[SCAN+rVV10] Ca2NiPt3 [R-3m]: volume = 17.0 Å³ per atom
[r2SCAN+D3(BJ)-ATM] C1 Nb3 [Cmcm]: volume = 14.3 Å³ per atom